Relaxed structures from a DFT study of interstitial Ru in Ga7AlAs8 (F-43m)

They can include metastable forms and reference structures, such as a clean host or a free molecule. Learned potentials proposed many of the starting structures, and made any amorphous part.

A periodic cell (Al4As32Ga28Ru, charge +1, atomic moments summing to 0.9 μB), relaxed in r2SCAN:
65
Lattice="0 11.3396 0 -11.3396 0 0 0 0 11.3396" pbc="T T T"
Al -5.673 0 0.017
Ga -8.503 2.895 0.012
Ga -5.535 5.677 0.023
Al -0.044 5.672 0.03
Ga -8.64 8.58 0.044
Ga -2.78 8.571 0.025
As -7.088 1.447 1.41
As -1.417 1.455 1.419
As -9.938 4.279 1.42
As -7.084 7.132 1.366
As -1.419 7.116 1.446
As -4.231 9.963 1.417
As -4.225 4.251 1.454
As -9.971 9.988 1.464
Ga -2.823 0.035 2.834
Ga -8.509 0.055 2.848
Ga -5.677 2.85 2.848
Ga -0.002 2.863 2.839
Ga -8.504 5.689 2.801
Ga -5.657 8.564 2.812
Ga -2.839 5.712 2.861
Ga -0.005 8.521 2.867
As -9.94 1.446 4.264
As -4.241 1.445 4.252
As -7.091 4.289 4.253
As -1.419 4.282 4.25
As -9.889 7.115 4.253
As -4.295 7.112 4.258
As -7.092 9.955 4.251
As -1.421 9.954 4.257
Ga -0.003 5.71 5.642
Ga -2.835 8.521 5.643
Ga -5.674 0.049 5.66
Al -0.014 0.029 5.674
Ga -8.505 2.854 5.659
Ga -2.826 2.862 5.666
Al -5.672 5.681 5.699
Ga -8.508 8.554 5.695
As -1.422 1.444 7.087
As -7.089 1.453 7.098
As -9.974 4.244 7.054
As -4.228 4.285 7.081
As -7.094 7.112 7.131
As -1.409 7.124 7.066
As -9.934 9.963 7.084
As -4.217 9.987 7.051
Ga -8.505 0.004 8.495
Ga -2.841 0.063 8.517
Ga -0.004 2.833 8.516
Ga -5.654 2.897 8.487
Ga -8.638 5.667 8.457
Ga -2.779 5.672 8.482
Ga -5.535 8.564 8.47
Ga -0.023 8.565 8.488
As -9.891 1.447 9.926
As -4.295 1.447 9.933
As -1.416 4.25 9.929
As -7.093 4.34 9.912
As -10.023 7.109 9.931
Ru -7.085 7.135 9.911
As -4.139 7.126 9.918
As -7.096 9.902 9.936
As -1.411 9.99 9.918
Ga -11.338 0.062 11.337
Ga -2.843 2.843 11.335

A periodic cell (Al4As32Ga28Ru, charge +2), relaxed in HSE06:
65
Lattice="0 11.3396 0 -11.3396 0 0 0 0 11.3396" pbc="T T T"
Ga -2.823 2.827 0.003
Ga -5.697 5.698 0.002
As -7.169 1.358 1.354
As -1.405 1.413 1.385
As -9.928 4.261 1.424
As -7.111 7.116 1.382
As -1.374 7.155 1.352
As -9.93 9.931 1.406
As -4.26 9.931 1.426
As -4.28 4.247 1.455
Ga -5.775 2.739 2.72
Ga -2.754 5.778 2.734
Ga -2.819 0.028 2.799
Ga -0.024 2.828 2.804
Ga -8.493 5.704 2.798
Ga -11.326 8.533 2.841
Ga -5.695 8.492 2.803
Ga -8.539 11.327 2.853
As -4.261 1.472 4.239
As -7.036 4.266 4.232
Ru -4.247 4.288 4.226
As -9.927 7.076 4.244
As -7.078 9.923 4.247
As -1.446 9.931 4.239
As -9.941 1.443 4.253
As -1.474 4.25 4.26
As -4.287 7.038 4.268
Ga -5.696 0.027 5.675
Ga -8.487 2.828 5.669
Al -5.764 5.745 5.741
Ga -0.022 5.698 5.678
Ga -8.525 8.523 5.657
Ga -2.822 8.494 5.674
Al -0.002 11.329 5.65
Ga -2.742 2.739 5.752
As -4.255 4.266 7.015
As -7.112 1.41 7.093
As -1.377 1.358 7.147
As -9.927 4.257 7.057
As -7.148 7.131 7.127
As -1.403 7.117 7.091
As -9.933 9.934 7.071
As -4.267 9.925 7.058
Ga -5.689 2.829 8.468
Ga -11.33 2.855 8.508
Ga -8.536 5.67 8.515
Ga -2.82 5.702 8.47
Ga -11.326 8.526 8.506
Ga -5.678 8.525 8.503
Ga -8.526 11.333 8.502
Ga -2.871 11.326 8.521
As -9.931 1.423 9.908
As -4.274 1.443 9.921
As -7.078 4.258 9.908
As -1.444 4.26 9.906
As -9.943 7.088 9.925
As -4.265 7.077 9.904
As -7.094 9.935 9.911
As -1.423 9.929 9.91
Ga -8.531 2.855 11.308
Al 0.001 5.655 11.318
Ga -8.526 8.527 11.308
Ga -2.862 8.533 11.304
Ga -11.335 11.336 11.315
Al -5.672 11.327 11.32

A periodic cell (Al4As32Ga28Ru, charge +1, net moment 1 μB), relaxed in HSE06:
65
Lattice="0 11.3396 0 -11.3396 0 0 0 0 11.3396" pbc="T T T"
As -7.151 1.381 1.368
As -1.405 1.425 1.394
As -9.928 4.262 1.397
As -4.263 4.255 1.417
As -7.111 7.097 1.396
As -1.39 7.141 1.368
As -9.93 9.927 1.402
As -4.263 9.929 1.433
Ga -5.792 2.809 2.745
Ga -2.833 0.045 2.807
Ga -11.312 2.817 2.806
Ga -8.529 5.696 2.81
Ga -2.733 5.707 2.758
Ga -5.681 8.469 2.816
Ga -0.004 8.539 2.838
Ga -8.519 11.317 2.843
As -4.26 1.5 4.234
As -7.143 4.266 4.25
Ru -4.26 4.274 4.239
As -1.356 4.264 4.233
As -9.926 7.115 4.242
As -7.058 9.927 4.245
As -1.465 9.929 4.243
As -9.938 1.394 4.253
As -4.289 7.009 4.268
Ga -5.678 0.048 5.663
Ga -8.535 2.819 5.669
Ga -2.719 2.815 5.716
Ga -11.318 5.698 5.675
Al -5.786 5.699 5.723
Ga -8.512 8.537 5.655
Ga -2.841 8.471 5.666
Al -0.022 11.32 5.655
As -4.269 4.273 7.046
As -7.112 1.42 7.082
As -1.393 1.385 7.126
As -9.927 4.258 7.086
As -7.139 7.128 7.117
As -1.404 7.1 7.081
As -9.935 9.935 7.074
As -4.266 9.926 7.052
Ga -8.521 0.001 8.497
Ga -5.68 2.827 8.475
Ga -0.002 2.856 8.513
Ga -8.523 5.672 8.518
Ga -2.834 5.696 8.474
Ga -11.333 8.516 8.5
Ga -5.678 8.527 8.499
Ga -2.864 11.327 8.505
As -9.93 1.425 9.908
As -4.276 1.418 9.917
As -7.072 4.259 9.907
As -1.451 4.262 9.909
As -9.943 7.086 9.924
As -4.263 7.093 9.907
As -7.099 9.934 9.913
As -1.421 9.929 9.909
Ga -11.338 0.003 11.32
Ga -2.836 2.821 11.33
Ga -8.52 2.857 11.304
Ga -5.685 5.693 11.338
Al -0.013 5.659 11.319
Ga -8.521 8.514 11.317
Ga -2.858 8.533 11.316
Al -5.677 11.325 11.332

A periodic cell (Al4As32Ga28Ru, net moment 2 μB), relaxed in HSE06 with forces of up to 0.13 eV/Å left:
65
Lattice="0 11.3396 0 -11.3396 0 0 0 0 11.3396" pbc="T T T"
As -7.114 1.389 1.395
As -1.41 1.414 1.411
As -9.916 4.25 1.412
As -4.242 4.257 1.379
As -7.088 7.091 1.409
As -1.393 7.111 1.392
As -9.922 9.921 1.415
As -4.252 9.92 1.411
Ga -11.324 2.822 2.825
Ga -5.708 2.784 2.772
Ga -8.502 5.678 2.825
Ga -2.789 5.72 2.791
Ga -11.329 8.509 2.841
Ga -5.674 8.506 2.828
Ga -8.514 11.332 2.845
Ga -2.821 11.331 2.821
As -4.244 1.381 4.245
Ru -4.239 4.244 4.248
As -1.377 4.255 4.243
As -9.926 1.406 4.261
As -7.1 4.262 4.253
As -9.917 7.089 4.255
As -4.264 7.103 4.264
As -7.089 9.92 4.254
As -1.412 9.919 4.251
Ga -8.503 2.829 5.669
Ga -2.769 2.781 5.711
Ga -11.331 5.676 5.678
Al -5.706 5.698 5.707
Ga -8.506 8.508 5.67
Ga -2.827 8.505 5.673
Al -11.335 11.323 5.668
Ga -5.673 11.335 5.674
As -7.088 1.414 7.086
As -1.392 1.387 7.116
As -9.918 4.25 7.089
As -4.254 4.261 7.1
As -7.106 7.103 7.107
As -1.408 7.092 7.089
As -9.918 9.923 7.089
As -4.251 9.92 7.089
Ga -11.331 2.842 8.509
Ga -5.67 2.828 8.502
Ga -8.512 5.67 8.512
Ga -2.825 5.677 8.5
Ga -11.331 8.505 8.506
Ga -5.667 8.508 8.505
Ga -8.5 11.338 8.503
Ga -2.846 11.332 8.515
As -9.921 1.414 9.919
As -4.261 1.407 9.927
As -7.088 4.25 9.918
As -1.414 4.252 9.918
As -9.929 7.082 9.931
As -4.252 7.088 9.918
As -7.087 9.919 9.92
As -1.413 9.921 9.921
Ga -11.336 -0.001 11.336
Ga -8.508 2.839 11.329
Ga -2.825 2.822 11.326
Al -11.335 5.655 11.337
Ga -5.677 5.676 11.331
Ga -8.506 8.505 11.334
Ga -2.84 8.511 11.328
Al -5.669 11.325 11.335

A periodic cell (Al4As32Ga28Ru, charge -1, net moment 1 μB), relaxed in HSE06 with forces of up to 0.15 eV/Å left:
65
Lattice="0 11.3396 0 -11.3396 0 0 0 0 11.3396" pbc="T T T"
Ga -5.679 5.682 0.01
Ga -8.48 8.497 0.008
Ga -8.598 2.967 0.068
As -1.331 7.031 1.335
As -1.378 1.447 1.424
As -7.106 1.466 1.358
As -4.222 4.266 1.386
As -9.9 9.942 1.391
As -4.222 9.936 1.401
As -7.075 7.093 1.456
As -9.879 4.298 1.661
Ga -8.479 0.019 2.798
Ga -2.804 0.015 2.819
Ga -5.658 2.85 2.778
Ga -2.8 5.697 2.786
Ga -11.317 8.493 2.77
Ga -5.635 8.52 2.833
Ga -11.336 2.825 2.924
Ga -8.451 5.723 2.98
As -4.256 1.428 4.215
As -4.219 7.09 4.244
As -7.063 9.95 4.236
As -1.388 9.906 4.211
As -9.894 1.378 4.27
As -7.008 4.242 4.274
As -1.442 4.276 4.257
As -9.922 7.161 4.281
Ga -8.474 2.832 5.647
Ga -2.875 2.864 5.639
Ga 0.001 5.695 5.647
Al -11.311 11.291 5.648
Ga -5.655 0.021 5.664
Al -5.606 5.66 5.673
Ga -2.801 8.508 5.658
Ga -8.502 8.571 5.671
As -1.488 1.344 6.983
As -9.879 4.293 6.962
As -7.015 7.151 7.019
As -7.064 1.432 7.093
As -4.227 4.26 7.123
As -1.395 7.101 7.098
As -9.9 9.948 7.125
As -4.234 9.926 7.067
Ga -0.071 2.741 8.289
Ga -8.417 5.76 8.396
Ga -8.486 0.043 8.533
Ga -5.665 2.847 8.531
Ga -2.783 5.671 8.533
Ga -11.309 8.5 8.529
Ga -5.633 8.522 8.512
Ga -2.836 11.324 8.52
Ru -9.901 4.147 9.56
As -4.23 1.422 9.932
As -9.928 1.466 9.878
As -1.346 4.227 9.88
As -7.081 4.291 9.904
As -9.875 7.078 9.916
As -4.234 7.09 9.931
As -7.065 9.928 9.924
As -1.39 9.938 9.932
Al -5.664 0.014 11.334
Ga -11.3 0.053 11.321
Ga -2.779 2.856 11.318
Al -11.174 5.521 11.331
Ga -2.791 8.491 11.338

A periodic cell (Al4As32Ga28Ru, charge -2), relaxed in HSE06:
65
Lattice="0 11.3396 0 -11.3396 0 0 0 0 11.3396" pbc="T T T"
Al -0.042 5.629 0.037
Ga -8.464 8.442 0.039
Ga -11.296 11.304 0.019
As -3.95 4.372 1.202
As -7.149 1.375 1.337
As -9.922 4.246 1.438
As -1.397 7.153 1.412
As -9.876 9.894 1.442
As -4.237 9.919 1.417
As -1.377 1.355 1.464
As -7.037 7.032 1.471
Ga -5.666 2.692 2.686
Ga -8.504 0.006 2.862
Ga -11.313 2.816 2.872
Ga -8.53 5.666 2.896
Ga -2.697 5.747 2.895
Ga -11.33 8.529 2.86
Ga -5.66 8.536 2.864
Ga -2.796 11.269 2.879
Ru -4.989 4.867 3.336
As -4.304 1.29 4.187
As -9.925 1.382 4.297
As -1.321 4.263 4.291
As -9.947 7.1 4.281
As -4.287 7.181 4.326
As -7.099 9.928 4.275
As -1.371 9.911 4.32
As -7.178 4.327 4.375
Ga -3.614 3.545 4.87
Ga -8.473 2.783 5.698
Ga -11.276 5.628 5.74
Al -5.705 5.715 5.745
Ga -8.532 8.523 5.686
Ga -2.779 8.462 5.722
Ga -5.629 11.284 5.699
Al -0.054 0.06 5.783
As -1.543 1.581 6.918
As -7.046 1.378 7.114
As -9.88 4.2 7.14
As -4.28 4.305 7.138
As -1.378 7.04 7.148
As -7.123 7.139 7.121
As -9.932 9.937 7.118
As -4.197 9.9 7.116
Ga -2.71 0.053 8.405
Ga -0.057 2.751 8.428
Ga -5.629 2.82 8.515
Ga -8.487 5.66 8.526
Ga -5.651 8.513 8.501
Ga -8.486 11.321 8.537
Ga -2.805 5.616 8.563
Ga -11.308 8.489 8.553
As -4.23 1.329 9.88
As -9.938 1.409 9.905
As -7.062 4.239 9.934
As -1.384 4.17 9.94
As -4.243 7.092 9.909
As -1.403 9.934 9.923
As -9.921 7.038 9.978
As -7.071 9.892 9.953
Ga -2.803 2.681 11.319
Ga -8.539 2.848 11.308
Ga -5.61 5.636 11.336
Ga -2.837 8.514 11.32
Al -5.657 11.318 11.332

A periodic cell (Al4As32Ga28Ru, charge +4), relaxed in HSE06 with forces of up to 0.11 eV/Å left:
65
Lattice="0 11.3396 0 -11.3396 0 0 0 0 11.3396" pbc="T T T"
Al -5.66 0.007 0.007
As -4.233 4.288 1.27
As -7.109 1.418 1.388
As -9.961 4.222 1.369
As -1.418 7.115 1.364
As -4.219 9.957 1.373
As -1.365 1.364 1.464
As -9.915 9.916 1.46
As -6.69 6.663 1.814
Ga -8.488 0.014 2.84
Ga -5.659 2.664 2.845
Ga -11.297 2.817 2.84
Ga -8.697 5.674 2.82
Ga -0.032 8.5 2.829
Ga -5.646 8.658 2.821
Ga -2.841 11.327 2.837
Ga -2.633 5.671 2.854
Ru -5.243 5.218 3.207
As -7.231 4.32 4.241
As -4.271 7.168 4.234
As -1.418 9.921 4.242
As -9.904 1.4 4.255
As -4.229 1.383 4.293
As -1.378 4.201 4.277
As -9.968 7.129 4.262
As -7.108 9.941 4.255
Ga -8.508 8.511 5.65
Ga -2.818 2.814 5.685
Ga -11.299 5.642 5.658
Al -11.325 11.321 5.674
Ga -5.661 11.302 5.666
Ga -8.5 2.693 5.766
Al -5.654 5.628 5.782
Ga -2.683 8.537 5.789
As -7.026 1.355 7.127
As -1.391 1.405 7.074
As -9.885 4.232 7.058
As -4.231 4.206 7.103
As -1.363 7.012 7.12
As -7.094 7.1 7.053
As -9.909 9.91 7.082
As -4.244 9.904 7.079
Ga -11.308 2.811 8.483
Ga -5.647 2.815 8.514
Ga -2.838 5.642 8.5
Ga -8.475 5.65 8.454
Ga -11.314 8.507 8.497
Ga -5.654 8.485 8.461
Ga -8.512 11.325 8.503
Ga -2.787 11.338 8.494
As -9.908 1.408 9.919
As -4.25 1.394 9.925
As -7.103 4.225 9.874
As -1.399 4.24 9.891
As -9.919 7.01 9.899
As -4.211 7.125 9.863
As -7.029 9.92 9.898
As -1.392 9.916 9.908
Ga -5.654 5.682 11.143
Ga -8.721 8.715 11.092
Ga -2.675 2.694 11.268
Ga -8.505 2.846 11.315
Al -0.025 5.646 11.332
Ga -2.834 8.528 11.305
Ga -11.314 11.326 11.316

A periodic cell (Al4As32Ga28Ru, charge +3, net moment 1 μB), relaxed in HSE06 with forces of up to 0.11 eV/Å left:
65
Lattice="0 11.3396 0 -11.3396 0 0 0 0 11.3396" pbc="T T T"
Ga -2.843 8.529 -0.001
Al -5.689 11.322 0.021
As -1.456 1.28 1.437
As -7.137 1.373 1.409
As -9.873 4.301 1.367
As -7.074 7.08 1.44
As -1.393 7.12 1.371
As -9.91 9.895 1.444
As -4.287 9.891 1.413
As -4.351 4.143 1.516
Ru -2.43 3.116 2.574
Ga -11.171 2.879 2.781
Ga -8.488 5.669 2.846
Ga -2.808 5.792 2.777
Ga -0.028 8.519 2.842
Ga -5.833 2.762 2.9
Ga -5.673 8.493 2.852
Ga -2.93 11.249 2.892
Ga -8.509 11.313 2.854
As -9.906 7.116 4.215
As -9.932 1.405 4.262
As -4.309 1.401 4.261
As -7.133 4.255 4.291
As -4.259 7.058 4.268
As -7.093 9.903 4.266
As -1.431 9.914 4.266
As -1.448 4.227 4.406
Ga -8.509 2.815 5.693
Al -5.686 5.646 5.681
Ga -11.205 5.777 5.746
Ga -8.504 8.509 5.684
Ga -2.843 8.504 5.673
Ga -5.702 11.303 5.707
Al -0.027 11.338 5.668
Ga -2.931 2.771 5.758
As -7.096 1.402 7.106
As -1.431 1.399 7.093
As -9.909 4.225 7.112
As -4.288 4.251 7.114
As -7.081 7.086 7.08
As -1.427 7.098 7.086
As -9.93 9.937 7.07
As -4.258 9.907 7.098
Ga -5.676 2.817 8.514
Ga -0.029 2.826 8.487
Ga -8.484 5.691 8.508
Ga -2.843 5.666 8.476
Ga -11.305 8.513 8.496
Ga -5.683 8.504 8.502
Ga -8.507 11.322 8.499
Ga -2.843 11.332 8.502
As -4.266 1.394 9.943
As -9.91 1.451 9.892
As -7.074 4.229 9.93
As -1.395 4.294 9.887
As -9.913 7.086 9.921
As -4.216 7.104 9.901
As -7.083 9.924 9.918
As -1.428 9.922 9.911
Ga -2.812 2.88 11.208
Ga -11.207 11.26 11.235
Ga -8.49 2.821 11.337
Al -11.334 5.681 11.324
Ga -5.7 5.758 11.252
Ga -8.485 8.5 11.318

A periodic cell (Al4As32Ga28Ru, charge +2), relaxed in DD-RSH-CAM with forces of up to 0.10 eV/Å left:
65
Lattice="0 11.3396 0 -11.3396 0 0 0 0 11.3396" pbc="T T T"
Ga -2.826 2.831 0.007
Ga -5.693 5.694 0.005
As -7.172 1.35 1.346
As -1.365 7.159 1.344
As -1.406 1.415 1.387
As -9.93 4.263 1.423
As -7.109 7.115 1.383
As -9.93 9.931 1.405
As -4.261 9.934 1.425
As -4.279 4.249 1.465
Ga -5.781 2.734 2.715
Ga -2.749 5.784 2.73
Ga -2.823 0.033 2.802
Ga -0.028 2.832 2.807
Ga -8.491 5.701 2.8
Ga -11.324 8.533 2.843
Ga -5.692 8.491 2.804
Ga -8.541 11.325 2.855
As -4.262 1.482 4.24
As -7.029 4.268 4.234
Ru -4.249 4.288 4.229
As -9.927 7.073 4.244
As -7.074 9.923 4.247
As -1.445 9.934 4.24
As -9.945 1.442 4.256
As -1.484 4.251 4.259
As -4.289 7.03 4.269
Al -0.002 11.327 5.649
Ga -5.694 0.03 5.672
Ga -8.486 2.829 5.666
Al -5.769 5.748 5.745
Ga -0.026 5.695 5.675
Ga -8.526 8.523 5.654
Ga -2.824 8.492 5.671
Ga -2.738 2.735 5.758
As -4.257 4.269 7.007
As -7.111 1.411 7.091
As -9.927 4.257 7.053
As -7.15 7.132 7.129
As -1.404 7.116 7.089
As -9.934 9.937 7.068
As -4.266 9.925 7.054
As -1.369 1.35 7.151
Ga -5.687 2.83 8.466
Ga -11.328 2.857 8.509
Ga -8.537 5.667 8.516
Ga -2.821 5.699 8.468
Ga -11.327 8.525 8.505
Ga -5.674 8.525 8.504
Ga -8.525 11.335 8.502
Ga -2.874 11.325 8.523
As -9.931 1.423 9.908
As -4.276 1.442 9.925
As -7.075 4.258 9.908
As -1.444 4.263 9.908
As -9.945 7.085 9.927
As -4.265 7.074 9.904
As -7.091 9.937 9.911
As -1.423 9.929 9.91
Ga -8.532 2.857 11.306
Al -11.338 5.652 11.318
Ga -8.525 8.527 11.309
Ga -2.863 8.533 11.302
Ga -11.335 11.337 11.316
Al -5.671 11.325 11.32

A periodic cell (Al4As32Ga28Ru, charge +1, net moment 1 μB), relaxed in DD-RSH-CAM:
65
Lattice="0 11.3396 0 -11.3396 0 0 0 0 11.3396" pbc="T T T"
Ga -5.682 5.691 0
As -7.153 1.375 1.362
As -1.406 1.426 1.394
As -9.93 4.264 1.394
As -4.262 4.256 1.422
As -7.11 7.096 1.397
As -1.383 7.145 1.36
As -9.93 9.927 1.402
As -4.264 9.933 1.433
Ga -5.796 2.807 2.742
Ga -2.837 0.051 2.811
Ga -11.313 2.818 2.807
Ga -8.53 5.695 2.811
Ga -2.73 5.712 2.756
Ga -5.678 8.467 2.818
Ga -0.004 8.541 2.84
Ga -8.519 11.314 2.845
As -4.261 1.511 4.235
Ru -4.261 4.275 4.24
As -1.359 4.265 4.233
As -9.926 7.116 4.242
As -7.053 9.927 4.245
As -1.466 9.933 4.243
As -9.942 1.39 4.255
As -7.141 4.267 4.251
As -4.291 7.003 4.27
Ga -5.674 0.052 5.66
Ga -8.537 2.819 5.669
Ga -2.715 2.813 5.721
Ga -11.318 5.697 5.673
Al -5.79 5.698 5.726
Ga -8.511 8.538 5.652
Ga -2.842 8.469 5.663
Al -0.024 11.317 5.655
As -4.271 4.274 7.043
As -4.266 9.926 7.048
As -7.111 1.421 7.081
As -1.387 1.378 7.128
As -9.928 4.258 7.085
As -7.139 7.129 7.117
As -1.405 7.099 7.08
As -9.936 9.937 7.071
Ga -8.52 0.002 8.497
Ga -5.678 2.827 8.475
Ga -0.001 2.857 8.514
Ga -8.524 5.67 8.519
Ga -2.836 5.695 8.473
Ga -11.334 8.516 8.499
Ga -5.674 8.528 8.498
Ga -2.866 11.325 8.506
As -9.93 1.425 9.908
As -4.278 1.414 9.922
As -7.069 4.259 9.907
As -1.45 4.265 9.911
As -9.946 7.083 9.927
As -4.263 7.092 9.906
As -7.096 9.935 9.914
As -1.42 9.929 9.908
Ga 0.001 0.003 11.32
Ga -2.838 2.823 11.332
Ga -8.52 2.858 11.302
Al -0.013 5.658 11.318
Ga -8.521 8.514 11.318
Ga -2.859 8.534 11.315
Al -5.677 11.322 11.333

A periodic cell (Al4As32Ga28Ru, net moment 2 μB), relaxed in DD-RSH-CAM with forces of up to 0.11 eV/Å left:
65
Lattice="0 11.3396 0 -11.3396 0 0 0 0 11.3396" pbc="T T T"
Al -5.665 11.324 -0.001
As -7.121 1.382 1.385
As -1.411 1.415 1.411
As -9.922 4.254 1.415
As -4.244 4.257 1.387
As -7.087 7.091 1.411
As -1.381 7.118 1.384
As -9.917 9.92 1.413
As -4.25 9.924 1.414
Ga -2.825 0 2.826
Ga -11.333 2.826 2.829
Ga -5.713 2.781 2.771
Ga -8.496 5.673 2.827
Ga -2.786 5.725 2.785
Ga -11.323 8.512 2.846
Ga -5.668 8.501 2.829
Ga -8.515 11.328 2.852
As -4.248 1.392 4.247
Ru -4.245 4.256 4.249
As -1.386 4.259 4.244
As -9.932 1.407 4.264
As -7.095 4.26 4.256
As -9.916 7.081 4.252
As -4.264 7.097 4.267
As -7.082 9.916 4.252
As -1.413 9.924 4.252
Ga -8.5 2.828 5.667
Ga -2.769 2.78 5.712
Ga -11.334 5.672 5.676
Al -5.709 5.699 5.709
Ga -8.508 8.507 5.663
Ga -2.829 8.502 5.671
Al -11.338 11.325 5.666
Ga -5.671 11.338 5.67
As -7.083 1.416 7.085
As -1.385 1.382 7.122
As -9.914 4.251 7.083
As -4.253 4.262 7.094
As -7.106 7.105 7.107
As -1.41 7.09 7.086
As -9.922 9.925 7.082
As -4.254 9.918 7.084
Ga -8.501 0.001 8.499
Ga -11.323 2.845 8.512
Ga -5.664 2.83 8.499
Ga -8.511 5.667 8.513
Ga -2.826 5.673 8.497
Ga -11.333 8.503 8.505
Ga -5.664 8.507 8.509
Ga -2.851 11.327 8.516
As -9.917 1.413 9.921
As -4.263 1.407 9.931
As -7.081 4.25 9.915
As -1.414 4.252 9.92
As -9.934 7.076 9.934
As -4.252 7.08 9.917
As -7.083 9.928 9.922
As -1.414 9.92 9.921
Ga -8.51 2.848 11.327
Ga -2.829 2.825 11.332
Al -11.338 5.651 11.337
Ga -5.675 5.673 11.336
Ga -8.504 8.503 11.331
Ga -2.845 8.51 11.325
Ga -11.336 11.337 11.337

A periodic cell (Al4As32Ga28Ru, charge -1, net moment 1 μB), relaxed in DD-RSH-CAM with forces of up to 0.21 eV/Å left:
65
Lattice="0 11.3396 0 -11.3396 0 0 0 0 11.3396" pbc="T T T"
Ga -5.681 5.681 0.009
Ga -8.479 8.496 0.008
Ga -8.597 2.966 0.066
As -1.33 7.03 1.33
As -1.377 1.448 1.423
As -7.103 1.462 1.353
As -4.221 4.266 1.383
As -9.901 9.943 1.387
As -4.223 9.937 1.399
As -7.077 7.09 1.456
As -9.879 4.3 1.657
Ga -8.479 0.018 2.796
Ga -2.804 0.016 2.819
Ga -5.656 2.849 2.775
Ga -2.799 5.696 2.784
Ga -11.317 8.493 2.767
Ga -5.636 8.52 2.833
Ga -11.336 2.825 2.925
Ga -8.451 5.723 2.985
As -4.258 1.427 4.213
As -4.22 7.088 4.245
As -1.386 9.907 4.21
As -7.062 9.95 4.235
As -9.896 1.374 4.273
As -7.002 4.241 4.276
As -1.443 4.277 4.258
As -9.925 7.163 4.281
Ga -8.475 2.834 5.649
Ga -2.878 2.863 5.638
Ga -11.337 5.693 5.649
Al -11.312 11.287 5.648
Ga -5.656 0.022 5.665
Al -5.604 5.658 5.671
Ga -2.8 8.508 5.659
Ga -8.503 8.574 5.67
As -1.487 1.34 6.978
As -9.879 4.294 6.972
As -7.008 7.152 7.011
As -7.065 1.432 7.096
As -4.228 4.263 7.123
As -1.395 7.1 7.1
As -4.234 9.927 7.067
As -9.902 9.951 7.125
Ga -0.071 2.743 8.291
Ga -8.414 5.763 8.395
Ga -8.488 0.044 8.538
Ga -5.666 2.847 8.533
Ga -2.784 5.671 8.536
Ga -11.309 8.499 8.529
Ga -5.631 8.521 8.512
Ga -2.835 11.323 8.521
Ru -9.905 4.159 9.568
As -4.234 1.418 9.936
As -9.93 1.471 9.878
As -1.344 4.227 9.882
As -7.083 4.291 9.904
As -9.877 7.074 9.92
As -4.235 7.089 9.932
As -7.062 9.929 9.925
As -1.388 9.937 9.933
Al -5.664 0.01 11.335
Ga -11.299 0.056 11.317
Ga -2.779 2.855 11.317
Al -11.178 5.522 11.334
Ga -2.792 8.491 11.337

A periodic cell (Al4As32Ga28Ru, charge -2), relaxed in DD-RSH-CAM with forces of up to 0.15 eV/Å left:
65
Lattice="0 11.3396 0 -11.3396 0 0 0 0 11.3396" pbc="T T T"
Ga -5.61 5.633 0
Al -0.046 5.626 0.038
Ga -8.464 8.441 0.038
Ga -11.294 11.304 0.017
As -3.953 4.368 1.218
As -7.144 1.38 1.334
As -9.924 4.249 1.436
As -1.398 7.149 1.409
As -9.873 9.894 1.443
As -4.238 9.922 1.415
As -1.375 1.353 1.465
As -7.038 7.03 1.47
Ga -5.66 2.7 2.69
Ga -8.502 0.01 2.862
Ga -11.313 2.815 2.873
Ga -8.525 5.661 2.896
Ga -2.694 5.742 2.904
Ga -11.33 8.528 2.859
Ga -5.658 8.532 2.864
Ga -2.793 11.268 2.881
Ru -5 4.885 3.335
As -4.3 1.289 4.191
As -9.932 1.376 4.302
As -1.318 4.253 4.304
As -9.947 7.096 4.279
As -4.282 7.174 4.33
As -7.098 9.928 4.275
As -1.364 9.915 4.327
As -7.168 4.319 4.375
Ga -3.621 3.552 4.863
Ga -8.471 2.779 5.696
Ga -11.272 5.627 5.745
Al -5.705 5.712 5.746
Ga -8.535 8.522 5.684
Ga -2.775 8.462 5.723
Ga -5.628 11.283 5.702
Al -0.064 0.069 5.791
As -1.567 1.606 6.884
As -7.046 1.377 7.115
As -9.877 4.193 7.142
As -4.275 4.304 7.136
As -7.121 7.138 7.117
As -9.936 9.943 7.112
As -4.19 9.902 7.118
As -1.375 7.039 7.151
Ga -2.701 0.065 8.394
Ga -0.068 2.746 8.416
Ga -5.627 2.818 8.514
Ga -8.487 5.659 8.525
Ga -5.65 8.515 8.499
Ga -8.487 11.322 8.538
Ga -2.802 5.614 8.566
Ga -11.307 8.491 8.555
As -4.23 1.324 9.88
As -9.944 1.413 9.899
As -7.06 4.239 9.933
As -1.382 4.165 9.943
As -4.246 7.089 9.908
As -1.407 9.939 9.919
As -9.926 7.033 9.981
As -7.069 9.894 9.955
Ga -2.806 2.679 11.326
Ga -8.541 2.849 11.305
Ga -2.838 8.514 11.316
Al -5.656 11.319 11.333
